Computed values

transition-state theory on HSE06-D3(BJ)//r²SCAN+rVV10 gives RuO4 adsorbed on a full inhibitor layer of butanoic acid (bound by nPrCOOH + OH* → C4H7O2* + H2O; 3.4 per nm²) on a-SiO2 slab with 4.1 surface OH per nm² (1.45 nm² cell) (remark: not checked against measurements; one patch of a glass that a learned potential made; the slab has a lower form; with estimated vibrations) an activation energy for molecular desorption from the Arrhenius equation at 250 °C of 0.42 eV, a log10(k_des/s⁻¹) for molecular desorption at 150 °C of 10.4, a log10(k_des/s⁻¹) for molecular desorption at 250 °C of 11.3 and a log10(k_des/s⁻¹) for molecular desorption at 350 °C of 12.0. rev-vdW-DF2//r²SCAN+rVV10 predicts that W(CO)6 on Si0.5Ge0.5(100) whose Si–Ge dimers carry OH on Si and H on Ge, alternating sides along the row (coverage 0.82 per nm², intact) (remark: not checked against measurements; one random arrangement of the alloy) has an adsorption energy E_ads (negative = exothermic) of -0.51 eV. r²SCAN+rVV10 predicts that an unsupported slab model of β-Ga2O3(001) built from 6 cation layers of the C2/m crystal (indexed on a 12.2 × 3.0 × 5.8 Å cell, at +2% biaxial strain, bare) (remark: not checked against measurements) has a mean Bader charge of the cations in cation layer 1, counted inward from the surface and averaged over the two faces of 1.90 e, a mean Bader charge of the cations in cation layer 2, counted inward from the surface and averaged over the two faces of 1.94 e and a mean Bader charge of the cations in cation layer 3, counted inward from the surface and averaged over the two faces of 1.95 e. rev-vdW-DF2 gives the reaction CH2CCH2* → CH2C* + CH2* on Ni-terminated δ-Ni2Si(100) (axes b < a < c) a r‡(C–C), breaking bond of 2.05 Å, a ν_imag of the transition state (magnitude, slab frozen) of 256 cm⁻¹, a net Bader charge of the adsorbate at the transition state of -1.55 e and a change in forward activation energy on including zero-point energy of -0.04 eV. r²SCAN molecular dynamics predicts that one impact of a neutral 12 eV H atom on bare Si(100) p(2x2) slab with tilted dimers (incident along the normal, aimed at a point 0.1 Å from the middle of the widest gap between the top atoms, on a line that passes 2.00 Å from Si 1.4 Å below the top and 0.10 Å from Si 2.7 Å below the top, slab at 0 K, depths below the host's highest atom, negative above it) (remark: one trajectory, not a mean) has a r(projectile–nearest atom) at t = 0.2 fs of 3.05 Å, a r(projectile–nearest atom) at t = 1.5 fs of 2.61 Å, a r(projectile–nearest atom) at t = 2.8 fs of 2.26 Å, a r(projectile–nearest atom) at t = 4.1 fs of 1.65 Å, a r(projectile–nearest atom) at t = 5.4 fs of 1.03 Å and a r(projectile–nearest atom) at t = 6.4 fs of 0.83 Å. transition-state theory on optB88-vdW//r²SCAN+rVV10 gives the reaction PH3 → PH2* + H* (with the H going to the surface's N, opening one of the surface's Si-N bonds) on amorphous Si3N4 with surface densities of 4.3 NH2 and 4.3 NH per nm² (1.16 nm² cell, gas at 10 Pa) (remark: r2SCAN+rVV10 missed its lab check on sticking probabilities; an unconfirmed saddle; its edge-sharing tetrahedra may be unusually reactive; one patch of a glass that a learned potential made; the product can fall back, so it assumes a further step that takes 1 s; the saddle may be that of another motion; the slab has a lower form; with estimated vibrations) a lg(r_net / s⁻¹) per site, competing pathways excluded, T = 150 °C of -12.5, a lg(r_net / s⁻¹) per site, competing pathways excluded, T = 250 °C of -12.3, a lg(r_net / s⁻¹) per site, competing pathways excluded, T = 350 °C of -12.1 and a lg(r_net / s⁻¹) per site, competing pathways excluded, T = 450 °C of -12.0. HSE06 ΔSCF on r²SCAN+rVV10 geometries predicts that an N atom (in C6H6N; bonded to H and C, and to Zn of the surface) of the adsorbed product of the step OH* + aniline → NHPh* + H2O on hydroxylated wurtzite ZnO(0001) (5.6 bridging OH/nm²) (coverage 0.92 per nm²) (remark: not checked against measurements; the slab has an unscreened polarization field; the product may have lower forms) has a ΔEB(N 1s) relative to N bound to 2 H and C in aniline vapor of -4.45 eV. PBEsol ΔSCF on r²SCAN+rVV10 geometries gives an F atom (bonded to W; F-W 1.83 Å; one of 2 alike) of intact adsorbed WF6 on bare Pnma-NiSi(010) (shortest cell edge along b) (coverage 0.89 per nm²) (remark: its lab check passed, but had no case like this; the thin slab distorts; the surface is metastable, as it has a lower form; partly dissociated, with a bond stretched by over 18%; at best metastable, as a reacted form is lower) a F 1s BE (vs. EF, one-point calibration to experiment) of 685.17 eV. PBE0-D3(BJ) predicts that the gas-phase reaction Sn(NHMe)4 → SnH(NHMe)3 + HN=CH2 (remark: not checked against measurements) has an enthalpy of activation at 298 K (one step) of 224.4 kJ/mol and a molar entropy of activation for one step at 298 K and 1 bar of -8 J/(mol K). r²SCAN-D4//PBE0-D3(BJ) gives the gas-phase reaction FeCpH(CO)2 → FeH(CO)2 + Cp (remark: not checked against measurements; a ground state's spin is unsure) a bond dissociation energy at 298 K (as an enthalpy) of 454.0 kJ/mol. ωB97M-V/SMD//B3LYP-D4 gives the aqueous cleavage of the Ge-O bond of Ge(OH)2F-OSiH3 (a cluster model of SiGe's oxide) by OH⁻ (3 further explicit waters, etchant at 1 mol/L, associative path) (remark: this method missed its lab check) a ΔG‡ at 25 °C (maximum rise in G from the reactants or any prior minimum) of 52.3 kJ/mol and a lg(k/s⁻¹) per bond from Eyring theory at 25 °C and c(etchant) = 1 mol/L of 3.6. RPBE predicts that C15 ZrMo2 (Fd-3m, no. 227) (remark: not checked against measurements) has a square of the Drude plasma energy, (ħω_p)² of 23.9 eV². r²SCAN+rVV10 predicts that a cluster of 2 Bi atoms on Ru(0001) precovered with 0.25 ML of O at hcp sites in a (2×2) pattern (lowest heaped or upright form) (remark: the slab's magnetism may be an artefact) has a shortest Bi-Bi distance in the cluster of 2.83 Å, a shortest bond length to surface Ru of 2.71 Å, a total Bader charge of the cluster of 0.30 e, a net Hirshfeld spin moment of the cluster of 1.4 Bohr magnetons and a metal–support adhesion energy of the whole cluster, with the free cluster held in its adsorbed shape (positive if bound) of 2.01 eV. HSE06+rVV10 on r²SCAN+rVV10 geometries gives one Ta atom on free-standing monolayer 1T-PtSe2 with one Pt vacancy (where it lands from above, in a periodic sheet of 47 atoms) an energy of the highest occupied state referenced to the atom-side vacuum level of -5.07 eV and a lowest unoccupied eigenvalue aligned to the electrostatic vacuum potential on the atom's side of -4.32 eV. optB88-vdW//rev-vdW-DF2 gives SiFCH3 adsorbed on the W (110) facet (remark: the same calculation in rev-vdW-DF2 missed its lab check) a reaction energy of formation from gaseous CH4, SiH4, HF and H2 of -2.22 eV. CCSD(T)//ωB97X-D3(BJ) gives the gas-phase DEA reaction ZnHCl + e⁻ → ZnH⁻ + Cl (remark: not checked against measurements) a reaction threshold energy from thermochemistry at 0 K of 3.85 eV. rev-vdW-DF2 predicts that the elementary step *BCl → *B + *Cl on Ir(111) (remark: this method missed its lab check) has an energy barrier for the surface reaction from the adsorbed initial state of 1.27 eV. RPBE//rev-vdW-DF2 gives the reaction Co(tmeda)* → Co* + tmeda* on Co/Si-terminated CoSi(100) (tmeda: tetramethylethylenediamine) (remark: this method puts whole depositions too far uphill) a ΔEr (each adsorbed species calculated separately) of 0.44 eV. B3LYP-D4/C-PCM predicts that the first intermediate in the cleavage of the Ge–O bond of the GeO2 cluster model GeCl3-OGeH3 by HF in aqueous solution (3 further explicit waters, etchant at 1 mol/L, associative path; at this point: adduct) has a Ge–O(leaving group) distance of 1.792 Å, an interatomic distance between Ge and F in the new bond of 1.871 Å and an angle between the newly formed bond and the leaving-group bond of 89 degrees. PBEsol gives a (001) superlattice of rutile TiO2 and GeO2 (7 and 1 cation planes in turn, stress-free, space group C2/m, the ideal rutile cell's axes a ≤ b) (remark: the same calculation in PBEsol on the r2SCAN+rVV10 structure missed its lab check) an optical relative permittivity parallel to a of 6.79, an ε∞ along b of 6.79 and an optical permittivity ε∞ along c of 8.14. transition-state theory on CCSD(T)//PBE0-D3(BJ) gives the gas-phase reaction As(OiPr)3 → As(OH)(OiPr)2 + propene (remark: not checked against measurements) a log10 of the HPL rate constant k∞ in s⁻¹ at 200 °C of -13.8, a log10 of the HPL rate constant k∞ in s⁻¹ at 300 °C of -9.0 and a log10 of the HPL rate constant k∞ in s⁻¹ at 400 °C of -5.5. RPBE on r²SCAN geometries predicts that La_i in amorphous Ru50Ta50 (relaxed from the largest voids, mean over sites) (remark: not checked against measurements; a learned potential made the glass) has an insertion energy relative to bulk La of 1.68 eV. r²SCAN gives tetragonal niobium trialuminide (I4/mmm, no. 139) a unit cell dimension a of 3.831 Å and a lattice parameter c of 8.570 Å. LAK ΔSCF on r²SCAN geometries predicts that a Zn atom (neighbours O at 1.91, 1.99 and 2.00 Å; H at 1.62 Å; nearest metal In at 3.01 Å; 1.62 Å from the defect) at an O vacancy holding one H (charge -1; as H on metal; the missing O was bonded to 2 In and 1 Zn; nearest metals Ga at 1.1 Å, Zn at 1.8 Å, Zn at 2.0 Å, In at 3.3 Å and Zn at 3.4 Å) in amorphous phase of In-Ga-Zn-O with 3:1:1 cation stoichiometry (remark: not checked against measurements; a learned potential made the glass; it may ionize in a larger cell; metals trap two of the electrons, and in HSE06 such forms are almost never as stable as charge +1; without the cell's charged background, about 0.2 eV higher per unit of positive charge) has a ΔBE(Zn 2p) relative to the Zn mean in the defect-free film of -0.08 eV.